Computed values

r²SCAN gives Ba5 Ga5 Sn1 [P-6m2, No. 187] ((0001) biaxial strain, ε = +2.4%) a density of states within about 0.4 eV of the Fermi level of 0.349 states/eV per atom, an energy relative to the unstrained cell of 7.291 meV/atom and a mean in-plane stress, positive in tension of 1.303 GPa.
LDA predicts that Au2 Sb1 Sn1 [Fd-3m, No. 227] (remark: doubtful: the k-mesh, or the interpolation on it, may be too coarse) has a density of states within about 0.4 eV of the Fermi level of 0.417 states/eV per atom.
r2SCAN+rVV10 predicts that In8 Se3 [R-3m, No. 166] (in the Bi8Se3 lattice) has a density of states within about 0.4 eV of the Fermi level of 0.429 states/eV per atom.
BEEF-vdW predicts that Ga5AlN3As3 [P3m1] has a density of states within about 0.4 eV of the Fermi level of 0.127 states/eV per atom.
r2SCAN+D3(BJ) gives Ge1 S2 Sc2 Te2 [Pmm2, No. 25] (pressurized to 0.5 GPa) (remark: doubtful) a density of states within about 0.4 eV of the Fermi level of 0.082 states/eV per atom.
vdW-DF-cx gives C2 Si1 Ti3 [P63/mmc, No. 194] (strained +2.25% in shear between [11-20] and [0001]) a density of states within about 0.4 eV of the Fermi level of 0.312 states/eV per atom.
optPBE-vdW gives Bi1 Co2 Cu2 In2 Sb1 [P1, No. 1] (P1 configuration, 67% heteroatomic pairs) a density of states within about 0.4 eV of the Fermi level of 0.605 states/eV per atom.
HISS+SOC predicts that Hg3 Ni6 Ta1 V2 [Cmmm, No. 65] has a density of states within about 0.4 eV of the Fermi level of 0.409 states/eV per atom.
r²SCAN gives Co4 Si1 [I4/m, No. 87] (spin polarization neglected) a density of states within about 0.4 eV of the Fermi level of 1.346 states/eV per atom and an energy relative to the ferromagnetic start of 198.2 meV per Co atom.
HSE06 gives Al6 As1 In2 N4 Sb3 [Cm, No. 8] (in the Ga2Al6N4Sb3As lattice) a density of states within about 0.4 eV of the Fermi level of 0.172 states/eV per atom.
r²SCAN predicts that Si7C5Ge2 [R3m] has a density of states within about 0.4 eV of the Fermi level of 0.171 states/eV per atom.
r²SCAN gives Nb1 Pt14 Ti1 [P-1, No. 2] a density of states within about 0.4 eV of the Fermi level of 0.822 states/eV per atom.
LDA gives Cr1 Pt3 [I4/mmm, No. 139] (moments alternating up-down-up-down) a density of states within about 0.4 eV of the Fermi level of 1.069 states/eV per atom, a largest spin moment on one atom of 2.126 μB and an energy relative to the parallel start of -66.05 meV per Cr atom. As measured, Cr1 Pt3 (Pm-3m) has an ordered moment of 2.22 μB (for Cr, 300 K, ordered alloy).
PBEsol gives Co2 Ga1 V1 [P4/mmm, No. 123] (P4/mmm configuration, 67% heteroatomic pairs) a density of states within about 0.4 eV of the Fermi level of 1.004 states/eV per atom, a spin polarisation near the Fermi level of 40.75 %, a largest spin moment on one atom of 0.722 μB and an energy relative to the Fm-3m order of 108.1 meV/atom.
PBEsol gives Ge1 Pb5 Sn2 [Imm2, No. 44] a density of states within about 0.4 eV of the Fermi level of 0.248 states/eV per atom.
rMS-RPBEl gives NiPtGe4 [P21212] a density of states within about 0.4 eV of the Fermi level of 0.368 states/eV per atom.
r2SCAN+rVV10 predicts that Ca1 Ni2 Pb6 Pd2 [Amm2, No. 38] has a density of states within about 0.4 eV of the Fermi level of 0.511 states/eV per atom.
WC predicts that Ge1 N2 Ti3 [P63/mmc, No. 194] has a density of states within about 0.4 eV of the Fermi level of 0.458 states/eV per atom.
r2SCAN+rVV10 gives Co3 Ni3 Ru2 Ta2 Ti2 [Cm, No. 8] a density of states within about 0.4 eV of the Fermi level of 1.107 states/eV per atom.
r2SCAN+D3(BJ) gives Hf1 S2 Te2 W1 [P-3m1, No. 164] (-1.5% biaxial strain in (0001), no Poisson relaxation) a density of states within about 0.4 eV of the Fermi level of 0.406 states/eV per atom and a mean in-plane stress, positive in tension of -2.821 GPa.
PBEsol predicts that Nb2 S1 Se9 Sn3 [P3m1, No. 156] has a density of states within about 0.4 eV of the Fermi level of 0.303 states/eV per atom.
BEEF-vdW gives InB5P3As3 [Cm] (+1.5% shear strain between [100] and [010]) a density of states within about 0.4 eV of the Fermi level of 0.121 states/eV per atom, an energy relative to the unstrained cell of 0.841 meV/atom and a shear stress of 1.212 GPa.
r²SCAN gives Ag1 Cd2 Ce1 [Pm-3m, No. 221] a density of states within about 0.4 eV of the Fermi level of 1.208 states/eV per atom, a spin polarisation near the Fermi level of 56.78 % and a largest spin moment on one atom of 1.361 μB.
LDA predicts that TiNiAl4 [F222] has a density of states within about 0.4 eV of the Fermi level of 0.739 states/eV per atom.